DFT results

the reactant complex of the gas-phase abstraction Sc(acac)3 + CH3 → Sc(CH3C(O)CHC(CH2)O)(acac)2 + CH4, doublet; acac: acetylacetonate / ωB97X-D3(BJ) / C–H separation for the bond that undergoes scission in the reaction 1.10 Å / Mayer bond order of the C–H bond broken in the reaction 0.95 / C–H distance (bond formed in the reaction) 3.03 Å / Mayer bond order of the C–H bond formed in the reaction 0.00
heterobilayer of HfSSe over ZrS2, stacked AbC CaB, with atomic planes S, Hf, Se from the bottom up in the upper layer, registry given bottom first, anions in caps, strained to a shared lattice constant a / HSE06-D3(BJ) on r2SCAN+rVV10 geometries (remark: not checked against measurements) / ΔV (top vacuum − bottom vacuum) -19.4 mV
diamond(100)-(2×1), with one H on each dimer atom, after replacing 1.0 H per nm² by F, surface unit cell of 1.01 nm² / HSE06//r2SCAN+rVV10 (remark: r2SCAN+rVV10 missed its lab check on level shifts) / Ev of the slab's upper half relative to E_vac -5.18 eV / conduction band minimum of the slab's upper half relative to vacuum -0.57 eV
step H2O2* + Cl* → OOH* + HCl* on Rh(111) with a preadsorbed Cl coverage of 6.0 nm⁻², 1.01 nm² surface supercell / RPBE//rev-vdW-DF2 (remark: only an estimate, as no saddle converged; the clean surface's value is doubtful) / transition-state energy relative to that on the clean surface, both referenced to the gas phase 0.59 eV
Mo segregant at the Ti-terminated Ir(111)/TiN(111) coincidence interface, 1 solute per 1.02 nm², 16:13 surface unit cell match, twist angle 13.9°, TiN strain 0.8% and 0.8% / RPBE (remark: the same calculation in r2SCAN missed its lab check; an idealized interface, with no sites tried inside the TiN; the conductor would break within itself first) / Δ(2γ_int) per solute atom in the Rice-Wang model, solute on the Ir fracture surface (negative = embrittling) -0.42 eV
step MoOF4* + H* → MoOF3* + HF* on Mo(110) with a preadsorbed H coverage of 10.7 nm⁻², 1.12 nm² surface supercell / harmonic transition-state theory on r2SCAN+rVV10//rev-vdW-DF2 (remark: the same calculation in rev-vdW-DF2 missed its lab check on clean surfaces' barriers; the barrier may be too high, as the path starts above the reactants' lowest state; the barrier may be too low, as DFT didn't follow the whole path; may be too fast, as any rise to the separated fragments isn't counted) / log10 of the forward rate constant in s⁻¹ at 200 °C, per site at unit coverages -4.9 / log10 of the forward rate constant in s⁻¹ at 300 °C, per site at unit coverages -1.7 / log10 of the forward rate constant in s⁻¹ at 400 °C, per site at unit coverages 0.6
Ru2Al3 (space group I4/mmm), vacancy-mediated Bi diffusion, from substitutional Bi on the Ru sublattice plus an Ru vacancy, the most stable pair having Bi on an Al site / r2SCAN meta-GGA (remark: this method missed its lab check; an upper bound) / diffusion activation energy at constant vacancy concentration 2.95 eV
(0001)-oriented β-Si3N4 with surface concentrations of 6.0 × 10¹⁴ NH2/cm² and 6.0 × 10¹⁴ NH/cm², O atom (in C3NiO3; bonded to C; one of 3 alike) of the adsorbed product of the step Ni(CO)4 → Ni(CO)3* + CO, adsorption density 0.67 nm⁻² / r2SCAN ΔSCF on r2SCAN+rVV10 geometries (remark: its lab check passed, but had no case like this; the product may have lower forms; less sure, as electrons probably drifted into a level that the hole pulls down) / O 1s BE (vs. E_vac of the adsorbate-free surface, one-point calibration to experiment) 537.52 eV
layered hexagonal ZnO with its layers held flat and S on 8.33% of the anion sites, Zn48O44S4 supercell, zero stress / r2SCAN meta-GGA (remark: not checked against measurements) / energy above the wurtzite phase 159.9 meV per formula unit
hydroxylated α-Al2O3(0001) surface with 15.3 nm⁻² of bridging OH, reaction O-H* + Si3H8 → O-SiH2(SiH3)* + SiH4 (first ligand exchange), 1.37 nm² surface cell / transition-state theory on HSE06-D3(BJ)//r2SCAN+rVV10 (remark: r2SCAN+rVV10 missed its lab check on barriers; this method's largest rise lies between other states) / common logarithm of the reaction rate in s⁻¹ per open site under 1 Torr of reactant gas at 100 °C -9.9 / common logarithm of the reaction rate in s⁻¹ per open site under 1 Torr of reactant gas at 200 °C -7.9 / common logarithm of the reaction rate in s⁻¹ per open site under 1 Torr of reactant gas at 300 °C -6.5 / common logarithm of the reaction rate in s⁻¹ per open site under 1 Torr of reactant gas at 400 °C -5.5 / log10 of the rate constant (s⁻¹) for reaction from the adsorbed state at 100 °C -6.4 / log10 of the rate constant (s⁻¹) for reaction from the adsorbed state at 200 °C -2.6
perovskite BaTiO3/BaZrO3 (111) superlattice, 3 and 1 cation planes in turn, stress-free, space group Cm, pseudocubic axes a ≤ b ≤ c, single domain at 0 K and fixed strain / DFT-LDA (remark: the same calculation in r2SCAN+rVV10 missed its lab check; functionals give different space groups; the cell is polar, so this may be a frozen ferroelectric's response) / smallest eigenvalue of the static dielectric tensor 123 / intermediate principal component of the diagonalized static dielectric tensor 190 / static dielectric constant κ along the highest-permittivity principal axis 510
hydroxylated α-cristobalite SiO2(101) (single silanols, 4.9 OH/nm²), Ni atom (in C5H5Ni; bonded to 5 C, and to O of the surface) of the adsorbed product of the step O-H* + NiCp2 → O-Ni(C5H5)* + CpH, adsorption density 0.61 nm⁻² / r2SCAN on r2SCAN+rVV10 geometries (remark: the product may have lower forms; less sure, as electrons probably drifted into a level that the hole pulls down) / Bader atomic charge q(Ni) in the core-hole final state, hole charge counted 0.87 e / spin moment on the nickel atom in the core-hole final state 0.42 μ_B / number of electrons gained by the adsorbate on core-hole formation from Bader analysis, which overestimates the charge transfer 0.25